First-principles data

| Formula | Space group | Method | Remark | Enthalpy of formation [eV/atom] |
|---|---|---|---|---|
| rhombohedral Cu6Ge | R-3m | LDA | doubtful: it includes the strain energy of another functional's geometry | 0.02 |
| rhombohedral MgSn2Bi2 | R-3m | AM05 | - | -0.01 |